Simulation summary

At the GFN1-xTB (tight binding) level, Ge1 Si3 Sn2 in P21 (remark: doubtful: the cell and its end members may not have kept one structure) shows a ΔH_mix relative to SiGe (P21) and SnSi (P21) of 17.03 meV atom⁻¹.